Relaxed structures from a DFT study of Si on Al's site at the Al core of the 90° Shockley partial in AlAs (F-43m)

They can include metastable forms and reference structures, such as a clean host or a free molecule. Learned potentials proposed many of the starting structures, and made any amorphous part.

The defect in the dipole's cell (Al287As288Si, charge -1), relaxed in r2SCAN:
576
Lattice="19.6482 -19.728 0.0167 22.0094 19.728 -0.0284 0 0 16.0645" pbc="T T T"
Al 22.723 -16.019 0.015
As 22.626 -13.557 0.012
Al 17.997 -12.734 0.012
As 10.986 -10.267 0.018
As 17.975 -10.266 0.011
As 24.894 -10.245 0.009
Al 20.3 -9.448 0.013
Al 27.205 -9.445 0.003
As 20.344 -6.984 0.017
As 27.229 -6.995 0.016
Al 15.714 -6.154 0.009
Al 22.668 -6.155 0.019
Al 29.541 -6.206 0.035
Al 8.606 -6.131 0.015
As 8.508 -3.671 0.017
As 15.852 -3.688 0.012
As 22.804 -3.692 0.022
As 29.602 -3.747 0.032
Al 3.808 -2.862 0.009
Al 18.223 -2.875 0.02
Al 25.137 -2.86 0.024
As 18.596 -0.43 0.018
Al 1.092 0.419 0.015
Al 7.952 0.416 0.046
Al 20.928 0.423 0.021
As 35.465 2.824 -0.011
As 21.201 2.877 0.015
As 14.393 2.968 0.017
Al 16.708 3.739 0.019
Al 23.538 3.711 0.02
As 30.646 6.127 0.016
As 16.736 6.179 0.016
As 23.637 6.172 0.012
Al 12.15 6.994 -0.011
Al 19.042 6.996 0.011
Al 25.971 6.984 0.017
Al 32.986 6.966 -0.003
As 12.148 9.428 0.003
As 19.058 9.447 0.009
As 25.998 9.452 0.004
Al 14.462 10.197 0.014
Al 21.361 10.283 0
Al 28.326 10.276 0.009
As 14.444 12.627 0.033
As 21.318 12.742 -0.01
As 28.296 12.745 -0.008
Al 16.721 13.484 -0.018
Al 23.625 13.569 -0.012
As 23.508 16.028 -0.026
As 3.435 -0.414 0.072
Al 30.636 3.642 0.063
Al 31.929 -3.029 0.167
Si 13.973 0.642 0.277
As 32.481 -0.623 0.554
Al 11.648 0.607 1.347
As 34.777 -0.626 1.696
As 12.244 -3.587 1.854
As 10.985 2.925 1.905
As 16.963 -16.849 2.011
Al 19.272 -16.016 2.019
As 19.166 -13.555 2.019
As 26.059 -13.518 1.997
Al 14.468 -12.771 2.018
Al 21.477 -12.731 2.019
As 14.473 -10.282 2.014
As 21.452 -10.271 2.019
As 28.331 -10.269 2.009
Al 30.641 -9.502 2.025
Al 9.825 -9.41 2.032
Al 16.808 -9.449 2.022
Al 23.76 -9.435 2.022
As 30.63 -7.072 2.04
As 16.857 -6.973 2.029
As 23.8 -6.979 2.025
As 9.836 -6.911 2.021
Al 19.201 -6.16 2.027
Al 26.113 -6.157 2.026
Al 12.185 -6.078 1.952
As 5.027 -3.668 2.025
As 19.343 -3.696 2.037
As 26.227 -3.701 2.032
Al 35.137 -3.051 1.984
Al 21.694 -2.857 2.032
Al 14.67 -2.817 1.976
As 15.237 -0.369 2.027
As 22.054 -0.408 2.024
As 28.86 -0.444 2.028
Al 17.556 0.436 2.03
Al 24.436 0.417 2.008
Al 39.298 0.421 1.981
As 4.223 2.875 2.001
As 17.777 2.882 2.032
As 24.703 2.875 2.015
Al 34.17 3.567 2.003
Al 20.089 3.715 2.026
Al 27.079 3.661 2.035
Al 6.482 3.764 1.968
Al 13.234 3.809 2.016
As 27.144 6.141 2.017
As 34.145 6.076 1.994
As 13.298 6.233 2.009
As 20.178 6.17 2.019
Al 8.705 7.022 1.966
Al 15.608 6.992 2.027
Al 22.492 7.003 2.018
Al 29.49 6.951 2.044
As 15.61 9.429 2.032
As 29.512 9.444 2.016
As 22.52 9.465 2.01
Al 17.904 10.26 2.016
Al 24.839 10.292 2.009
As 17.861 12.71 2.01
As 24.807 12.757 1.999
Al 20.149 13.555 1.998
Al 27.128 13.594 2.002
As 20.03 16.01 1.982
Al 22.314 16.853 1.98
As 21.981 19.307 1.984
Al 32.944 -6.352 2.073
Al 28.549 -2.896 2.057
Al 7.349 -2.791 2.058
Al 4.639 0.428 2.052
As 31.748 2.801 2.09
As 32.915 -3.954 2.157
As 7.027 -0.341 2.172
Al 31.151 0.39 2.31
As 11.818 -0.393 3.647
Al 11.193 -2.773 3.924
As 38.083 -0.417 3.924
Al 35.616 0.339 3.885
As 20.437 -16.846 4.022
Al 22.736 -16.015 4.028
As 15.661 -13.586 4.021
As 22.629 -13.557 4.026
Al 17.986 -12.748 4.025
Al 24.926 -12.722 4.021
As 10.989 -10.284 4.032
As 17.974 -10.279 4.025
As 24.895 -10.268 4.026
Al 20.298 -9.453 4.027
Al 27.199 -9.453 4.021
Al 13.311 -9.41 4.014
As 20.349 -6.99 4.03
As 27.214 -7.009 4.034
As 13.334 -6.912 3.994
Al 22.671 -6.151 4.033
Al 29.521 -6.218 4.047
Al 15.688 -6.11 4.022
Al 8.68 -6.013 4.033
As 36.266 -3.76 4.035
As 22.812 -3.694 4.036
As 15.789 -3.625 4.03
As 8.711 -3.49 4.036
Al 3.786 -2.869 4.022
Al 18.187 -2.855 4.032
As 3.442 -0.416 4.014
As 25.501 -0.413 4.042
Al 1.115 0.424 3.997
Al 20.907 0.422 4.035
As 35.412 2.812 3.991
As 14.333 2.882 3.994
As 21.211 2.875 4.028
As 7.566 3.015 3.997
Al 16.635 3.702 4.032
Al 23.55 3.706 4.025
Al 37.749 3.667 3.982
Al 9.867 3.777 3.956
As 9.859 6.222 3.958
As 16.725 6.153 4.032
As 23.649 6.174 4.019
Al 32.985 6.943 4.014
Al 12.152 7.02 4.018
Al 19.031 6.981 4.027
Al 25.984 6.997 4.019
As 19.052 9.435 4.019
As 12.148 9.453 4.022
As 26.021 9.473 4.012
Al 14.463 10.216 4.049
Al 21.355 10.275 4.017
Al 28.354 10.315 4.017
As 21.311 12.733 4.005
As 28.358 12.807 4.004
Al 16.707 13.517 4.023
Al 23.616 13.562 4.003
As 23.494 16.02 3.989
Al 18.861 16.868 3.977
As 29.557 -3.788 4.074
Al 31.837 -2.964 4.133
Al 25.144 -2.856 4.052
As 32.274 -0.623 4.115
As 18.546 -0.41 4.082
Al 14.082 0.424 4.067
As 28.219 2.83 4.062
Al 30.62 3.595 4.127
As 30.648 6.094 4.068
As 14.44 12.643 4.076
Al 27.886 0.357 4.155
Al 8.039 0.614 4.265
Al 10.367 0.61 5.358
Al 39.282 0.41 5.929
As 10.985 2.934 5.939
As 16.944 -16.857 6.019
Al 19.261 -16.026 6.027
As 19.159 -13.561 6.034
As 26.063 -13.517 6.04
Al 14.489 -12.745 6.027
Al 21.473 -12.736 6.034
As 14.481 -10.264 6.017
As 21.447 -10.274 6.037
As 28.341 -10.27 6.022
Al 30.647 -9.48 6.045
Al 9.825 -9.413 6.037
Al 16.812 -9.438 6.026
Al 23.755 -9.436 6.031
As 16.856 -6.967 6.021
As 23.794 -6.981 6.041
As 9.837 -6.914 6.035
Al 19.197 -6.16 6.032
Al 26.109 -6.157 6.043
Al 12.182 -6.066 6.02
As 5.007 -3.7 6.019
As 19.331 -3.701 6.032
As 12.242 -3.572 6.02
Al 21.676 -2.865 6.034
Al 35.123 -2.908 6.04
Al 7.317 -2.807 6.028
As 34.869 -0.458 6.034
As 22.01 -0.417 6.035
Al 24.346 0.426 6.024
As 4.217 2.881 6.022
As 17.749 2.866 6.037
As 24.679 2.881 6.038
Al 34.228 3.632 6.035
Al 13.265 3.741 6.009
Al 20.069 3.696 6.032
Al 27.044 3.697 6.044
Al 6.486 3.764 6.03
As 34.178 6.12 6.02
As 13.29 6.187 6.013
As 20.175 6.158 6.031
As 27.128 6.168 6.035
Al 8.716 7.014 5.98
Al 15.595 6.98 6.041
Al 22.491 6.99 6.026
As 22.518 9.453 6.021
As 29.508 9.456 6.029
Al 17.906 10.248 6.027
Al 24.836 10.278 6.019
As 17.87 12.695 6.017
As 24.799 12.741 6.008
Al 20.151 13.561 6.01
Al 27.117 13.571 6.006
As 20.031 16.021 5.986
Al 22.318 16.862 5.994
As 22.002 19.32 5.974
As 30.641 -7.046 6.055
Al 32.941 -6.264 6.095
As 32.904 -3.837 6.148
As 26.227 -3.709 6.059
Al 14.653 -2.794 6.072
Al 28.527 -2.808 6.067
As 29.115 -0.456 6.091
As 6.751 -0.407 6.097
Al 4.475 0.42 6.058
Al 17.375 0.422 6.089
As 31.898 2.758 6.137
Al 29.476 6.969 6.053
As 15.609 9.42 6.052
As 14.988 -0.347 6.197
Al 32.445 0.313 6.295
As 10.226 -0.405 7.658
Al 10.829 -2.787 7.934
Al 27.782 0.369 7.912
Al 36.006 0.405 7.944
As 20.429 -16.85 8.036
Al 22.725 -16.019 8.042
As 15.674 -13.554 8.039
As 22.629 -13.557 8.041
Al 17.996 -12.727 8.042
Al 24.918 -12.694 8.035
As 10.98 -10.28 8.049
As 17.969 -10.259 8.042
As 24.896 -10.247 8.039
Al 13.313 -9.438 8.028
Al 20.295 -9.445 8.043
Al 27.207 -9.448 8.031
As 13.358 -6.957 8.007
As 20.332 -6.983 8.048
As 27.227 -7 8.047
Al 22.655 -6.155 8.045
Al 8.606 -6.129 8.046
Al 15.707 -6.147 8.038
As 36.283 -3.798 8.015
As 8.514 -3.67 8.047
As 15.839 -3.686 8.04
Al 3.811 -2.861 8.037
Al 18.204 -2.871 8.046
Al 25.099 -2.857 8.038
As 18.567 -0.428 8.043
As 25.414 -0.41 8.044
As 38.306 -0.434 8.002
Al 1.104 0.42 8.039
Al 20.891 0.423 8.033
As 28.188 2.833 8.045
As 35.472 2.837 8.039
As 7.625 2.882 8.01
As 21.194 2.874 8.044
As 14.408 3.015 8.033
Al 23.531 3.709 8.042
Al 37.786 3.709 8.013
Al 9.877 3.772 7.951
Al 16.692 3.762 8.046
As 9.853 6.213 7.985
As 16.757 6.2 8.046
As 23.635 6.171 8.04
Al 32.971 6.948 8.023
Al 12.156 6.996 8.02
Al 19.055 7.007 8.039
Al 25.968 6.988 8.043
As 12.152 9.431 8.025
As 19.067 9.456 8.037
As 25.997 9.455 8.033
Al 21.368 10.287 8.029
Al 28.326 10.275 8.037
As 21.323 12.744 8.017
As 28.297 12.744 8.021
Al 16.719 13.491 8.025
Al 23.628 13.57 8.016
As 23.513 16.029 8.001
Al 18.885 16.83 8.009
Al 29.536 -6.207 8.063
As 29.587 -3.759 8.069
As 22.774 -3.697 8.052
As 3.444 -0.413 8.099
Al 7.934 0.408 8.061
Al 30.593 3.579 8.093
As 30.638 6.084 8.056
Al 14.455 10.228 8.057
As 14.429 12.667 8.087
Al 31.899 -3.029 8.221
Al 13.975 0.621 8.304
As 32.406 -0.62 8.688
Al 11.642 0.607 9.382
As 34.721 -0.614 9.764
As 12.249 -3.579 9.89
As 16.98 -16.84 10.039
Al 19.287 -16.01 10.047
As 19.17 -13.55 10.047
As 26.062 -13.522 10.027
Al 14.465 -12.768 10.047
Al 21.481 -12.732 10.048
As 14.468 -10.279 10.044
As 21.448 -10.272 10.048
As 28.335 -10.275 10.036
Al 23.756 -9.442 10.05
Al 26.098 -6.175 10.049
Al 12.184 -6.067 9.984
As 26.184 -3.718 10.049
Al 35.14 -3.035 10.026
Al 14.687 -2.814 10.033
As 28.758 -0.459 9.992
Al 24.297 0.437 10.036
Al 39.358 0.436 10.009
As 4.222 2.873 10.03
As 10.963 2.93 9.952
Al 34.179 3.575 10.034
Al 6.482 3.76 9.994
Al 13.225 3.801 10.009
As 34.137 6.079 10.028
As 13.294 6.232 10.046
As 20.179 6.164 10.049
Al 8.71 7.017 9.992
Al 15.604 6.99 10.049
Al 22.491 7.001 10.048
As 29.51 9.442 10.046
As 22.521 9.463 10.04
Al 17.909 10.254 10.046
Al 24.838 10.292 10.039
As 17.871 12.702 10.039
As 24.809 12.757 10.029
Al 20.159 13.547 10.03
Al 27.129 13.594 10.031
As 20.049 16.003 10.013
Al 22.331 16.85 10.012
As 22.023 19.306 10.024
Al 30.652 -9.523 10.053
Al 9.822 -9.409 10.059
Al 16.802 -9.442 10.054
As 30.643 -7.095 10.056
As 16.843 -6.966 10.065
As 23.785 -6.987 10.052
As 9.836 -6.911 10.051
Al 32.935 -6.308 10.139
Al 19.186 -6.159 10.059
As 5.03 -3.669 10.053
As 19.312 -3.695 10.072
Al 21.657 -2.861 10.059
Al 28.496 -2.92 10.059
Al 7.353 -2.793 10.087
As 15.259 -0.419 10.136
As 21.955 -0.408 10.07
Al 4.646 0.427 10.083
Al 17.536 0.411 10.084
As 17.769 2.867 10.052
As 24.673 2.884 10.056
Al 20.074 3.706 10.055
Al 27.048 3.684 10.052
As 27.129 6.157 10.054
Al 29.482 6.948 10.066
As 15.613 9.429 10.058
As 7.029 -0.342 10.202
As 31.743 2.764 10.153
As 32.89 -3.88 10.256
Al 31.018 0.386 10.432
As 11.781 -0.396 11.701
As 38.132 -0.421 11.936
Al 35.742 0.409 11.859
As 15.672 -13.566 12.05
Al 27.186 -9.489 12.048
Al 13.31 -9.407 12.045
As 13.331 -6.912 12.026
As 29.478 -3.921 12.049
Al 11.186 -2.771 11.957
Al 1.142 0.427 12.037
Al 27.691 0.406 11.979
As 14.322 2.871 12.008
As 35.449 2.855 12.017
As 7.556 3.014 12.031
Al 16.625 3.689 12.045
Al 37.788 3.697 12.009
Al 9.852 3.79 11.975
As 9.853 6.231 11.998
Al 32.982 6.955 12.042
As 19.055 9.426 12.05
As 26.018 9.48 12.047
Al 21.357 10.269 12.048
Al 28.351 10.319 12.045
As 21.318 12.727 12.038
As 28.356 12.808 12.034
Al 23.622 13.559 12.035
As 23.504 16.017 12.023
Al 18.881 16.852 12.003
As 20.443 -16.847 12.055
Al 22.741 -16.02 12.061
As 22.627 -13.564 12.057
Al 17.997 -12.738 12.054
Al 24.923 -12.737 12.051
As 10.985 -10.276 12.063
As 17.974 -10.273 12.055
As 24.882 -10.287 12.055
Al 20.298 -9.453 12.057
As 27.182 -7.053 12.058
As 20.339 -6.992 12.059
Al 29.499 -6.335 12.061
Al 22.658 -6.16 12.059
Al 15.685 -6.112 12.075
Al 8.678 -6.014 12.062
As 36.287 -3.774 12.052
As 22.78 -3.702 12.062
As 15.779 -3.631 12.1
As 8.707 -3.494 12.068
Al 3.795 -2.871 12.054
Al 18.174 -2.854 12.081
Al 25.102 -2.875 12.056
As 3.466 -0.416 12.056
As 25.377 -0.418 12.051
Al 14.052 0.414 12.093
Al 20.881 0.427 12.107
As 28.2 2.839 12.081
As 21.199 2.877 12.067
Al 23.532 3.718 12.061
As 16.724 6.141 12.054
As 30.64 6.106 12.099
As 23.642 6.182 12.058
Al 12.154 7.006 12.054
Al 19.029 6.972 12.053
Al 25.975 7.007 12.056
As 12.15 9.44 12.062
Al 14.465 10.201 12.074
As 14.452 12.63 12.103
Al 16.722 13.5 12.05
As 18.533 -0.409 12.151
Al 30.616 3.615 12.154
Al 31.699 -3.053 12.253
Al 8.032 0.615 12.298
As 31.173 -0.633 12.759
Al 10.353 0.605 13.394
As 28.896 -0.613 13.853
As 34.84 -0.484 13.891
As 16.954 -16.852 14.05
As 14.488 -10.253 14.05
Al 35.126 -2.947 14.039
Al 39.3 0.419 13.962
As 10.963 2.933 13.966
Al 13.244 3.71 14.013
As 34.192 6.158 14.047
Al 8.709 7.013 14.017
As 17.878 12.683 14.047
As 24.798 12.741 14.045
Al 20.158 13.554 14.04
Al 27.117 13.57 14.039
As 20.042 16.016 14.017
Al 22.327 16.859 14.025
As 22.011 19.318 14.002
Al 19.271 -16.024 14.061
As 19.16 -13.562 14.065
As 26.058 -13.52 14.076
Al 14.506 -12.728 14.06
Al 21.473 -12.741 14.066
As 21.44 -10.281 14.067
As 28.335 -10.273 14.059
Al 23.748 -9.452 14.062
Al 30.646 -9.499 14.083
Al 9.824 -9.41 14.07
Al 16.821 -9.439 14.063
As 30.639 -7.066 14.092
As 16.865 -6.972 14.062
As 23.775 -6.999 14.069
As 9.834 -6.914 14.068
Al 32.945 -6.308 14.117
Al 19.204 -6.162 14.07
Al 26.088 -6.205 14.071
Al 12.181 -6.077 14.054
As 26.159 -3.755 14.073
As 5.005 -3.701 14.055
As 19.34 -3.703 14.07
As 12.228 -3.585 14.057
Al 28.475 -3.033 14.055
Al 21.684 -2.865 14.077
Al 7.314 -2.813 14.059
Al 14.625 -2.806 14.138
As 6.767 -0.408 14.15
As 22.028 -0.417 14.087
Al 4.487 0.418 14.106
Al 24.353 0.44 14.078
As 4.215 2.878 14.062
As 17.744 2.873 14.065
As 24.674 2.89 14.072
Al 20.07 3.701 14.07
Al 27.034 3.702 14.067
Al 34.269 3.687 14.062
Al 6.484 3.761 14.066
As 13.292 6.159 14.059
As 20.169 6.16 14.067
As 27.127 6.17 14.067
Al 15.595 6.959 14.062
Al 22.486 6.993 14.066
Al 29.471 6.986 14.082
As 15.613 9.397 14.075
As 22.515 9.454 14.058
As 29.504 9.467 14.059
Al 17.908 10.235 14.057
Al 24.834 10.279 14.056
As 32.912 -3.875 14.171
Al 17.38 0.438 14.154
As 31.939 2.829 14.162
As 14.943 -0.318 14.299
Al 32.612 0.437 14.403
As 10.261 -0.407 15.702
Al 35.954 0.382 15.881
As 13.365 -6.958 16.041
As 36.283 -3.8 16.029
Al 10.823 -2.803 15.968
As 25.564 -0.414 16.021
As 38.269 -0.434 15.998
Al 27.958 0.414 16.023
As 7.628 2.885 16.049
As 28.242 2.862 16.049
Al 37.784 3.698 16.044
Al 9.876 3.779 15.977
As 9.848 6.216 16.023
Al 18.882 16.831 16.027
As 20.426 -16.851 16.074
As 15.674 -13.561 16.072
Al 24.914 -12.693 16.07
Al 13.321 -9.436 16.064
